Simulation summary

Q: What does r2SCAN+rVV10 give for Ge(100)-p(2×2) + 6.3 N/nm², adsorbed on the bare buckled-dimer surface (1.28 nm² cell) (remark: a rebuilt layer, which a real surface needn't reach; from a provisional projection)?
A: The average per-bond N–Ge ICOHP of introduced nitrogen (coordinated by 3 Ge, at least one exceeding its height by more than 0.6 Å) is -6.86 eV and the avg. N-Ge ICOBI bond order (added N bonded to 3 Ge, ≥1 of them over 0.6 Å above it) is 0.88.